DFT results

| Compound | System | Method | Remark | Result |
|---|---|---|---|---|
| amorphous InGaZnO4 (cooled at 270 K/ps) | O atom (bonded to 1 In, 1 Ga and 2 Zn; 3.62 Å from the defect) at interstitial H (charge +1; as a hydroxyl; nearest metals Zn at 2.3 Å, In at 2.6 Å, Ga at 2.6 Å, Zn at 2.7 Å and In at 3.0 Å) | HSE06 on r²SCAN geometries | such values missed their lab check; a learned potential made the glass | ¹⁷O quadrupole coupling C_Q (eQV_zz/h) 2.99 MHz |
| a-In2O3 | O atom (bonded to 4 In at 2.15 to 2.23 Å), defect-free, quenched sample 4 | r²SCAN with semicore states | such values missed their lab check; a learned potential made the glass | ¹⁷O quadrupole coupling C_Q (eQV_zz/h) -2.76 MHz |
| a-InGaZnO (In:Ga:Zn = 4:2:3) | O atom (bonded to 3 In and 1 Zn; 3.21 Å from the defect) at interstitial H (charge +1; as a hydroxyl; nearest metals In at 2.7 Å, Ga at 2.7 Å, In at 2.8 Å, In at 2.8 Å and Ga at 3.2 Å) | HSE06 on r²SCAN geometries | such values missed their lab check; a learned potential made the glass | ¹⁷O quadrupole coupling C_Q (eQV_zz/h) 2.68 MHz |
| a-InGaZnO (In:Ga:Zn = 2:2:1) | O atom (bonded to 1 In, 1 Ga and 2 Zn; 3.45 Å from the defect) at interstitial H (charge -1; as a hydroxyl; nearest metals Zn at 2.3 Å, Ga at 2.4 Å, Ga at 2.4 Å, In at 2.8 Å and In at 2.9 Å) | r²SCAN | such values missed their lab check; a learned potential made the glass; it may ionize in a larger cell; metals trap two of the electrons, and in HSE06 such forms are almost never as stable as charge +1 | ¹⁷O quadrupole coupling C_Q (eQV_zz/h) 1.64 MHz; asymmetry parameter of the nuclear quadrupole interaction 0.72 |
| a-InZnO (In:Zn = 1:3) | O atom (bonded to 1 In and 3 Zn; 3.44 Å from the defect) at an O vacancy holding one H (charge +1; as H on metal; the missing O was bonded to 1 In and 3 Zn; nearest metals Zn at 1.9 Å, Zn at 2.0 Å, In at 2.3 Å, Zn at 2.4 Å and Zn at 3.1 Å) | HSE06 on r²SCAN geometries | such values missed their lab check; a learned potential made the glass | ¹⁷O quadrupole coupling C_Q (eQV_zz/h) 1.58 MHz |
| a-InGaZnO (In:Ga:Zn = 1:2:1) | O atom (bonded to 1 In, 1 Ga and 2 Zn; 3.42 Å from the defect) at interstitial H (charge -1; as H on metal; nearest metals Zn at 1.5 Å, Ga at 2.1 Å, In at 3.3 Å, Zn at 3.4 Å and Ga at 3.5 Å) | LAK on r²SCAN geometries | such values missed their lab check; a learned potential made the glass; usually not the lowest form at this charge; includes a lasting rearrangement of the glass | ¹⁷O quadrupole coupling C_Q (eQV_zz/h) 2.64 MHz |
| a-InGaZnO (In:Ga:Zn = 4:1:1) | O atom (bonded to 2 In and 2 Zn; 2.93 Å from the defect) at interstitial H (charge -1; as H on metal; nearest metals In at 1.7 Å, In at 2.1 Å, In at 3.1 Å, Ga at 3.2 Å and Ga at 3.4 Å) | HSE06 on r²SCAN geometries | such values missed their lab check; a learned potential made the glass; usually not the lowest form at this charge | ¹⁷O quadrupole coupling C_Q (eQV_zz/h) 2.51 MHz |
| a-InZnO (In:Zn = 1:1) | O atom (bonded to 3 In and 1 Zn; 2.63 Å from the defect) at interstitial H (charge -1; as H on metal; nearest metals In at 1.8 Å, Zn at 1.9 Å, In at 2.5 Å, In at 2.8 Å and Zn at 2.8 Å) | r²SCAN | such values missed their lab check; a learned potential made the glass; usually not the lowest form at this charge | ¹⁷O quadrupole coupling C_Q (eQV_zz/h) -1.92 MHz; asymmetry parameter of the nuclear quadrupole interaction 0.27 |
| a-InZnO (In:Zn = 1:2) | O atom (bonded to 3 In and 1 Zn; 3.10 Å from the defect) at an O vacancy holding one H (charge -1; as H on metal; the missing O was bonded to 4 In; nearest metals In at 1.9 Å, In at 2.2 Å, In at 2.3 Å, In at 2.7 Å and Zn at 2.9 Å) | LAK on r²SCAN geometries | such values missed their lab check; a learned potential made the glass; it may ionize in a larger cell; metals trap two of the electrons, and in HSE06 such forms are almost never as stable as charge +1 | ¹⁷O quadrupole coupling C_Q (eQV_zz/h) -1.93 MHz |
| amorphous In-Ga oxide (In:Ga = 1:1) | O atom (bonded to 3 In and 1 Ga; 3.03 Å from the defect) at interstitial H (charge -1; as a hydroxyl; nearest metals Ga at 2.4 Å, Ga at 2.4 Å, Ga at 2.6 Å, In at 2.9 Å and In at 3.1 Å) | HSE06 on r²SCAN geometries | such values missed their lab check; a learned potential made the glass; it may ionize in a larger cell; metals trap two of the electrons, and in HSE06 such forms are almost never as stable as charge +1; includes a lasting rearrangement of the glass | ¹⁷O quadrupole coupling C_Q (eQV_zz/h) -2.27 MHz |
| amorphous Ga-Zn oxide (Ga:Zn = 1:2) | O atom (bonded to 4 Zn at 1.95 to 2.09 Å), defect-free, quenched sample 2 | r²SCAN with semicore states | such values missed their lab check; a learned potential made the glass | ¹⁷O quadrupole coupling C_Q (eQV_zz/h) -1.83 MHz |
| a-InGaZnO (In:Ga:Zn = 1:3:6) | O atom (bonded to 4 Zn; 2.95 Å from the defect) at an O vacancy holding one H (charge +1; as H on metal; the missing O was bonded to 1 Ga and 2 Zn; nearest metals Ga at 1.8 Å, Zn at 1.9 Å, Zn at 2.3 Å, Zn at 2.6 Å and Ga at 3.3 Å) | HSE06 on r²SCAN geometries | such values missed their lab check; a learned potential made the glass | ¹⁷O quadrupole coupling C_Q (eQV_zz/h) 2.44 MHz |
| amorphous Ga2O3 | O atom (bonded to 3 Ga; 3.67 Å from the defect) at an O vacancy holding one H (charge +1; as H on metal; the missing O was bonded to 3 Ga; nearest metals Ga at 1.9 Å, Ga at 2.2 Å, Ga at 2.3 Å, Ga at 3.3 Å and Ga at 3.7 Å) | r²SCAN | such values missed their lab check; a learned potential made the glass | ¹⁷O quadrupole coupling C_Q (eQV_zz/h) 5.55 MHz; asymmetry parameter of the nuclear quadrupole interaction 0.59 |
| amorphous In-Ga-Zn oxide (In:Ga:Zn = 3:1:2) | O atom (bonded to 1 In and 2 Zn at 1.87 to 2.00 Å), defect-free, quenched sample 5 | HSE06 on r²SCAN geometries | such values missed their lab check; a learned potential made the glass | ¹⁷O quadrupole coupling C_Q (eQV_zz/h) 4.21 MHz |
| a-InGaO (In:Ga = 1:2) | O atom (bonded to 1 In and 2 Ga at 1.83 to 2.17 Å), defect-free, quenched sample 2 | r²SCAN with semicore states | such values missed their lab check; a learned potential made the glass | ¹⁷O quadrupole coupling C_Q (eQV_zz/h) 4.94 MHz |
| a-InGaZnO (In:Ga:Zn = 2:3:1) | O atom (bonded to 1 In, 1 Ga and 1 Zn; 3.52 Å from the defect) at an O vacancy (charge 0; the missing O was bonded to 2 In, 1 Ga and 1 Zn; nearest metals Ga at 1.6 Å, In at 1.7 Å, Zn at 2.1 Å, In at 2.5 Å and In at 3.5 Å) | LAK on r²SCAN geometries | such values missed their lab check; a learned potential made the glass | ¹⁷O quadrupole coupling C_Q (eQV_zz/h) 4.64 MHz |
| a-InGaZnO (In:Ga:Zn = 2:1:2) | O atom (of a hydroxyl; neighbours Zn at 1.94 Å (which has 4 O), Zn at 2.03 Å (4 O), In at 2.43 Å (6 O); H at 0.973 Å; 0.97 Å from the defect) at interstitial H (charge -1; as a hydroxyl; nearest metals Zn at 2.3 Å, In at 2.5 Å, Zn at 2.5 Å, In at 2.6 Å and Ga at 2.7 Å) | HSE06 on r²SCAN geometries | such values missed their lab check; a learned potential made the glass; it may ionize in a larger cell; metals trap two of the electrons, and in HSE06 such forms are almost never as stable as charge +1; includes a lasting rearrangement of the glass | ¹⁷O quadrupole coupling C_Q (eQV_zz/h) -5.65 MHz; asymmetry parameter of the nuclear quadrupole interaction 0.33 |
| amorphous In-Ga-Zn oxide (In:Ga:Zn = 10:1:1) | O atom (bonded to 2 In and 1 Ga; 3.13 Å from the defect) at an O vacancy holding one H (charge +1; as H on metal; the missing O was bonded to 3 In; nearest metals In at 1.8 Å, In at 2.2 Å, In at 2.3 Å, In at 3.2 Å and In at 3.6 Å) | LAK on r²SCAN geometries | such values missed their lab check; a learned potential made the glass | ¹⁷O quadrupole coupling C_Q (eQV_zz/h) 5.88 MHz |
| a-InGaZnO (In:Ga:Zn = 1:4:1) | O atom (bonded to 3 Ga; 3.18 Å from the defect) at interstitial H (charge +1; as a hydroxyl; nearest metals Ga at 2.5 Å, Ga at 2.5 Å, Ga at 2.7 Å, Ga at 2.7 Å and Ga at 2.8 Å) | HSE06 on r²SCAN geometries | such values missed their lab check; a learned potential made the glass | ¹⁷O quadrupole coupling C_Q (eQV_zz/h) 6.05 MHz |
| amorphous In-Zn oxide (In:Zn = 2:1) | O atom (bonded to 3 In at 2.03 to 2.13 Å), defect-free, quenched sample 1 | r²SCAN with semicore states | such values missed their lab check; a learned potential made the glass | ¹⁷O quadrupole coupling C_Q (eQV_zz/h) 3.75 MHz |
| a-InGaZnO (In:Ga:Zn = 1:1:2) | O atom (bonded to 2 In, 1 Ga and 1 Zn; to 2 In and 1 Ga without the defect; 2.70 Å from the defect) at an O vacancy holding two H (charge 0; as two H on metals; the missing O was bonded to 1 In and 3 Zn; nearest metals Zn at 1.8 Å, In at 2.1 Å, Zn at 2.1 Å, Zn at 2.6 Å and Zn at 3.5 Å) | r²SCAN | such values missed their lab check; a learned potential made the glass | ¹⁷O quadrupole coupling C_Q (eQV_zz/h) 4.74 MHz; asymmetry parameter of the nuclear quadrupole interaction 0.61 |
| a-InGaO (In:Ga = 3:1) | O atom (bonded to 2 In and 1 Ga; 3.56 Å from the defect) at an O vacancy holding one H (charge +1; as H on metal; the missing O was bonded to 4 In; nearest metals In at 2.1 Å, In at 2.2 Å, In at 2.3 Å, In at 3.0 Å and Ga at 3.3 Å) | LAK on r²SCAN geometries | such values missed their lab check; a learned potential made the glass | ¹⁷O quadrupole coupling C_Q (eQV_zz/h) 4.27 MHz |
| a-InZnO (In:Zn = 1:5) | O atom (bonded to 3 In and 1 Zn at 2.07 to 2.20 Å), defect-free, quenched sample 2 | HSE06 on r²SCAN geometries | such values missed their lab check; a learned potential made the glass | ¹⁷O quadrupole coupling C_Q (eQV_zz/h) 2.93 MHz |
| a-InGaZnO (In:Ga:Zn = 1:3:2) | O atom (bonded to 2 In and 1 Ga; 3.81 Å from the defect) at an O vacancy holding one H (charge +1; as H on metal; the missing O was bonded to 1 In and 2 Ga; nearest metals Ga at 1.9 Å, Ga at 1.9 Å, In at 2.7 Å, Zn at 3.4 Å and In at 3.5 Å) | HSE06 on r²SCAN geometries | such values missed their lab check; a learned potential made the glass | ¹⁷O quadrupole coupling C_Q (eQV_zz/h) 6.13 MHz |
| amorphous In-Ga-Zn oxide (In:Ga:Zn = 1:1:4) | O atom (bonded to 3 In and 1 Zn; 3.59 Å from the defect) at interstitial H (charge +1; as a hydroxyl; nearest metals Zn at 2.4 Å, Zn at 2.4 Å, Zn at 2.5 Å, Zn at 2.7 Å and Zn at 2.8 Å) | r²SCAN | such values missed their lab check; a learned potential made the glass; the sign means little, as η is near 1 | ¹⁷O quadrupole coupling C_Q (eQV_zz/h) -1.29 MHz; asymmetry parameter of the nuclear quadrupole interaction 0.91 |